## ScInN2 [R-3m], S incorporated on the N sublattice, 1 in 14
PBEsol results
cell length a: 3.286 Å
cell parameter along the c axis: 15.88 Å
average of the 6 shortest interatomic distances from the doping site: 2.505 Å
volume change per atom: 4.169 %